{"formula": "silicon", "case": "As_Si–Zn_Si pair, charge +1, spin 1, about C3v symmetry, nucleus: Si with 4 Si at 2.35 to 2.37 Å, 3.86 Å from the atom with the most spin, mean of 6 alike", "xc": "PBEsol on HSE06 geometries", "remark": "the ground state is unsure; probably depends on the cell's size; the isotropic part lacks core polarization", "isotropic part of the ²⁹Si hyperfine tensor [MHz]": -1.44, "anisotropic HF interaction constant b for ²⁹Si (defined by A∥ = a + 2b) [MHz]": -1.68}
{"formula": "alpha-quartz SiO2", "sg": "P3221", "case": "Al on Si's site, charge 0, spin 1/2, about C1 symmetry, nucleus: Si with 4 O at 1.59 to 1.67 Å, 1.67 Å from the atom with the most spin", "xc": "PBEsol on HSE06 geometries", "remark": "HSE06, which gave the structure, may spread the hole too far; the isotropic part lacks core polarization", "isotropic part of the ²⁹Si hyperfine tensor [MHz]": 20.2, "anisotropic HF interaction constant b for ²⁹Si (defined by A∥ = a + 2b) [MHz]": -0.53}
{"formula": "4H-silicon carbide", "case": "Mg_Si–V_C pair, 4H polytype, charge +1, spin 1/2, on the hexagonal site of Si and the quasi-cubic site of C, about C1 symmetry, nucleus: Si with 4 C at 1.85 to 1.89 Å, 1.85 Å from the atom with the most spin, mean of 2 alike", "xc": "PBEsol on HSE06 geometries", "remark": "the isotropic part lacks core polarization", "isotropic part of the ²⁹Si hyperfine tensor [MHz]": 15.0, "anisotropic HF interaction constant b for ²⁹Si (defined by A∥ = a + 2b) [MHz]": -1.00}
{"formula": "beta-silicon nitride", "case": "C_Si–V_Si pair, charge 0, spin 1, about C1 symmetry, nucleus: Si with 4 N at 1.70 to 1.80 Å, 1.7 Å from the atom with the most spin", "xc": "r2SCAN on HSE06 geometries", "remark": "the ground state is unsure; the isotropic part lacks core polarization", "isotropic part of the ²⁹Si hyperfine tensor [MHz]": 15.3, "anisotropic HF interaction constant b for ²⁹Si (defined by A∥ = a + 2b) [MHz]": -0.72}
{"formula": "Si2N2O", "sg": "Cmc21", "case": "vacancy of O next to a vacancy of O, charge +1, spin 1/2, about Cs symmetry, nucleus: Si with 1 O at 1.63 Å and 3 N at 1.72 to 1.75 Å, 2.99 Å from the atom with the most spin, mean of 2 alike", "xc": "DFT-HSE06", "remark": "this charge is never the stable one; the isotropic part lacks core polarization", "isotropic part of the ²⁹Si hyperfine tensor [MHz]": -7.56, "anisotropic HF interaction constant b for ²⁹Si (defined by A∥ = a + 2b) [MHz]": -0.90}
{"formula": "zinc blende SiGe", "case": "V_Ge–V_Si pair, an ordered alloy, charge -1, spin 1/2, about C1 symmetry, nucleus: Si with 4 Ge at 2.39 to 2.43 Å, 5.88 Å from the atom with the most spin", "xc": "PBEsol on HSE06 geometries", "remark": "the ground state is unsure; sensitive to the k-mesh; the isotropic part lacks core polarization", "isotropic part of the ²⁹Si hyperfine tensor [MHz]": -15.4, "anisotropic HF interaction constant b for ²⁹Si (defined by A∥ = a + 2b) [MHz]": -4.59}